{"compound": "gaseous Cl2O", "system": "name: dichlorine monoxide", "method": "B2GP-PLYP-D3(BJ)//ωB97X-D3(BJ)", "remark": "not checked against measurements", "first vertical ionization energy [eV]": 10.87, "vertical electron affinity [eV]": 1.07, "electron affinity (adiabatic, anion much stretched) [eV]": 2.53, "vertical photodetachment energy of the anion (markedly stretched structure) [eV]": 3.84}
{"compound": "C2H5(ads) → CH3CH(ads) + H(ads) on Al-terminated RuAl(100)", "method": "harmonic transition-state theory on RPBE//rev-vdW-DF2", "log10(kf/s⁻¹) at 200 °C": -6.9, "log10(kf/s⁻¹) at 300 °C": -3.4, "log10(kf/s⁻¹) at 400 °C": -1.0, "log10 of the site-normalized backward rate constant in s⁻¹ at unit coverages, 300 °C": 3.4}
{"compound": "GaP", "space_group": "F-43m", "system": "Sc on Ga's site at the antiphase boundary on (110), after sliding sideways from the ideal structure, charge 0", "method": "r2SCAN (VASP)", "remark": "not checked against measurements; the reference site may not be converged", "E_seg at the site nearest the fault plane, negative for binding [eV]": 0.789, "E_seg at the most stable site near the fault, negative for binding [eV]": -0.173}
{"compound": "clean (111) surface of copper", "system": "N atom (bonded to C and N, and to Cu of the surface) of intact adsorbed 1,2,4-triazole, coverage 1.14 per nm²", "method": "r2SCAN ΔSCF on r2SCAN+rVV10 geometries", "remark": "not checked against measurements", "core-level N 1s binding-energy shift (relative to N bonded to C and N in gaseous triazole, after adding the adsorbate-free surface's work function) [eV]": -0.66, "initial-state part of the N 1s shift (relative to N bonded to C and N in gaseous triazole, after adding the adsorbate-free surface's work function) [eV]": 2.15, "final-state (screening) part of the N 1s shift (relative to N bonded to C and N in gaseous triazole, after adding the adsorbate-free surface's work function) [eV]": -2.81}
{"compound": "an O vacancy with added 2 H near the interface of amorphous Al2O3 on amorphous InGaZnO4", "system": "2.0 Å into the amorphous Al2O3 from interface 2", "method": "TASK", "remark": "one site in one model; shallow levels aren't counted; the passivant doesn't stay bonded at the defect; includes a wider rearrangement of the stack; its depth differs with its charge", "most stable defect charge state with the Fermi energy at the amorphous InGaZnO4 valence-band edge [e]": 4, "q at EF = E_CBM of amorphous InGaZnO4 [e]": 2}
{"compound": "formation of Ir(CH2CHCH2)(SiH2Cl)Cl(CO)3 from Ir(CH2CHCH2)(CO)3 and SiH2Cl2 by gas-phase oxidative addition", "method": "ωB97X-D3(BJ)", "Hirshfeld charge at the Ir center of the product [e]": 0.10}
{"compound": "Si(111), with one H on each top Si atom, after replacing 7.8 H per nm² by Cl", "system": "1.15 nm² cell", "method": "r2SCAN+rVV10", "remark": "this method missed its lab check on level shifts", "ΔE_vac vs. the unmodified surface (referenced to the potential deep in the slab) [eV]": 1.10}
{"compound": "gas-phase reaction LaCl → La + Cl", "method": "ωB97M-V//PBE0-D3(BJ)", "remark": "not checked against measurements; spin-contaminated; a ground state's spin is unsure; spin-orbit coupling is treated only roughly", "bond dissociation energy at 298 K (as an enthalpy) [kJ mol⁻¹]": 504.1, "ΔGr at 298 K and 1 bar [kJ mol⁻¹]": 477, "ΔGr at 500 K and 1 bar [kJ mol⁻¹]": 458, "ΔGr at 700 K and 1 bar [kJ mol⁻¹]": 439}
{"compound": "amorphous SiO2 with 4.1 OH per nm²", "system": "reaction O-[C3H9Si]* + SiH2(NEt2)2 → O-SiH2(NEt2)* + [C3H9Si]NEt2 (SiH2(NEt2)2 = bis(diethylamino)silane) at a full inhibitor layer of (dimethylamino)trimethylsilane (bound by SiMe3(NMe2) + H* → SiC3H9* + C2H7N; 2.8 per nm²), less one molecule per cell,, 1.45 nm² cell, gas at 10 Pa", "method": "transition-state theory on optB88-vdW//r2SCAN+rVV10", "remark": "not checked against measurements; from a constrained structure, not a true saddle; one patch of a glass that a learned potential made; the slab has a lower form; with estimated vibrations", "log10 of the net rate per site in s⁻¹ at 150 °C, ignoring competing reactions": -19.5, "log10 of the net rate per site in s⁻¹ at 250 °C, ignoring competing reactions": -16.5, "log10 of the net rate per site in s⁻¹ at 350 °C, ignoring competing reactions": -14.4}
{"compound": "splitting of CHCHCHCCCO* into co-products CHCHCHCC* and CO* on the (10-11) face of ruthenium", "method": "harmonic transition-state theory on rev-vdW-DF2", "remark": "this method missed its lab check on barriers", "log10(kf/s⁻¹) at 200 °C": 8.8, "log10(kf/s⁻¹) at 300 °C": 9.6, "log10(kf/s⁻¹) at 400 °C": 10.1, "log10 of the site-normalized backward rate constant in s⁻¹ at unit coverages, 300 °C": 1.3}
{"compound": "clean amorphous InGaZnO4 surface", "system": "Cl atom (in Cl5Si2; bonded to Si, and to Zn of the surface) of reacted Si2Cl6 (split into Cl5Si2 (on O and Zn) and Cl (on Ga)), coverage 0.86 per nm²", "method": "PBEsol ΔSCF on r2SCAN+rVV10 geometries", "remark": "its lab check passed, but had no case like this; one small patch, and a learned potential made the glass; other products may be lower", "Cl 2p3/2 core-electron binding energy (CEBE) from the adsorbate-free substrate's vacuum level on a scale anchored to one measured line [eV]": 206.20}
{"compound": "zinc oxide (ZnO)", "system": "substitutional Pd impurity at the Zn site (PdZn), net spin 2 μB at charge 0 and 1 μB at charge -1", "method": "DFT-HSE06", "remark": "such barriers missed their lab check, and real ones can be far lower", "classical electron capture barrier at charge 0 from the configuration coordinate diagram [eV]": 0.23, "classical thermal barrier for hole capture from the 1D configuration-coordinate model, starting charge state -1 [eV]": 0.58}
{"compound": "NiSi", "space_group": "Pnma", "system": "MnP-type structure, axes b < a < c, in shear on (101) along [010], other stresses relaxed", "method": "DFT-r2SCAN", "remark": "this method missed its lab check; not well converged with the k-mesh, so an early peak may not be real; the crystal gives way abruptly", "ideal shear strength (first maximum of the true stress) [GPa]": 12.7}
{"compound": "In-Ga-O in the amorphous phase (In:Ga at. ratio 2:1)", "system": "Ga atom (neighbours O at 1.87, 1.89, 1.95 and 1.98 Å; H at 1.93 Å; nearest metal In at 3.03 Å; 1.93 Å from the defect) at an O vacancy holding one H (charge -1; as H on metal; the missing O was bonded to 3 In and 1 Ga; nearest metals In at 1.7 Å, Ga at 2.2 Å, In at 2.2 Å, Ga at 2.5 Å and Ga at 3.5 Å)", "method": "r2SCAN ΔSCF", "remark": "not checked against measurements; a learned potential made the glass; metals trap two of the electrons, and in HSE06 such forms are almost never as stable as charge +1; without the cell's charged background, about 0.2 eV higher per unit of positive charge", "Ga 2p core-level binding energy shift relative to the Ga average in the defect-free film [eV]": 0.17}
{"compound": "bare Pt(111) slab", "system": "one impact of a neutral 6.8 eV Xe atom, incident at 45° from the normal, on a line that passes 1.71 Å from Pt at the top and 0.47 Å from Pt at the top, slab at 0 K, at the moment of the greatest force on the projectile", "method": "DFT-r2SCAN", "remark": "not checked against measurements; one trajectory, not a mean", "PE vs. resting slab + distant projectile [eV]": 2.17}
{"compound": "OH* on Br-precovered Mo(110), 5.3 Br nm⁻²", "system": "1.12 nm² cell", "method": "RPBE//rev-vdW-DF2", "remark": "the same calculation in rev-vdW-DF2 missed its lab check on clean surfaces", "formation energy w.r.t. H2O(g) + H2(g) [eV]": -0.45, "adsorption energy difference from the bare surface (positive if weaker) [eV]": 0.43}
{"compound": "unsupported (100) nanosheet comprising 6 cationic layers of orthorhombic Pca21-Hf0.5Zr0.5O2", "system": "polar axis c, Hf and Zr in alternate planes, at -1.5% biaxial strain, bare", "method": "PBEsol on r2SCAN+rVV10 geometries", "remark": "not checked against measurements", "specific surface energy (mean of both faces, relative to the equally strained crystal) [J m-2]": 1.56, "energy relative to the unstrained bulk monoclinic (P21/c) phase [meV per cation]": 474.4, "ΔE_bulk of the parent crystal at the same strain vs. the strain-free m-phase (P21/c) [meV per cation]": 71.8, "vacuum level step across the film (positive-polarization side minus negative-polarization side) [eV]": -0.18}
{"compound": "Pca2₁ Hf0.5Zr0.5O2 with 12.5% Gd on cation sites, compensated by vacancies on 3.12% of O sites", "system": "(111) film at 0% biaxial strain, one quasi-random Hf14Zr14Gd4O62 cell", "method": "r2SCAN+rVV10", "remark": "not checked against measurements", "mean strain-clamped static permittivity, electronic plus ionic": 24.3, "static dielectric constant perpendicular to the film plane at constant strain": 23.9, "average high-frequency dielectric constant ε∞": 4.76, "εaa(0) at fixed strain, a being the long axis": 20.7, "ε22(0), electronic plus ionic, at fixed strain": 24.5, "low-frequency dielectric constant along [001], the polar axis, at constant strain": 27.6}
{"compound": "wurtzite-structure Al0.67Sc0.33N with 2.08% of its cation sites occupied by In", "system": "stress-free, one quasi-random Al31Sc16InN48 cell", "method": "DFT (LDA)", "remark": "the same calculation in r2SCAN+rVV10 missed its lab check", "high-frequency relative permittivity ε∞ perpendicular to c": 5.40, "electronic contribution-only relative permittivity ε∞,33, 3 ∥ c": 5.71}
{"compound": "gaseous Ru(allyl)Br(CO)3", "system": "name: (allyl)bromotricarbonylruthenium", "method": "binary-encounter-Bethe (BEB) theory on Hartree-Fock orbitals with an ωB97M-V threshold", "remark": "not checked against measurements; Hartree-Fock's electronic state may differ from DFT's", "Maxwellian electron-impact ionization rate coefficient at Te = 2 eV [m³/s]": 7.1e-16, "Maxwellian electron-impact ionization rate coefficient at Te = 3 eV [m³/s]": 5.1e-15, "Maxwellian electron-impact ionization rate coefficient at Te = 5 eV [m³/s]": 3.1e-14, "Maxwellian electron-impact ionization rate coefficient at Te = 10 eV [m³/s]": 1.5e-13}
{"compound": "FeOBr + Br channel of gas-phase FeOBr2 dissociation", "method": "B2GP-PLYP-D3(BJ)//ωB97X-D3(BJ)", "remark": "not checked against measurements; the double hybrid and the other functionals disagree; spin-contaminated", "BDE at 0 K [eV]": 0.77}
{"compound": "Ba-alloyed SrTiO3 perovskite with 2 Ba on the Sr sublattice per 8 formula units", "system": "one quasi-random cell, stress-free, space group Cm", "method": "DFT-PBEsol", "remark": "not checked against measurements", "lowest Γ-point optical phonon frequency (40-atom cell, no LO-TO splitting) [cm^-1]": 46, "Gamma-point frequency of the top optical branch (40-atom cell, nonanalytic term omitted) [cm^-1]": 816}
{"compound": "amorphous MoO3 with an OH density of 4.1 nm⁻², as a model of native Mo oxide", "system": "reaction Ru(dmbd)(CO)3 → Ru(dmbd)(CO)2* + CO (Ru(dmbd)(CO)3 = tricarbonyl(2,3-dimethylbutadiene)ruthenium), 1.46 nm² cell", "method": "optB88-vdW//r2SCAN+rVV10", "remark": "r2SCAN+rVV10 missed its lab check on barriers; an approximate top, which may be no true saddle; an electron probably moves on adsorption; its electronic state is in doubt; one patch of a glass that a learned potential made", "energy barrier with respect to the adsorbed state [eV]": 0.98}
{"compound": "self-standing TiO2(111) film of 3 cationic layers derived from the bulk brookite structure", "system": "indexed on a 9.2 × 5.4 × 5.1 Å cell, bare", "method": "r2SCAN on r2SCAN+rVV10 geometries", "remark": "not checked against measurements", "specific surface energy (mean of both faces) [J m-2]": 0.98, "vacuum-level difference ΔE_vac between the two sides (absolute value) [eV]": 0.00}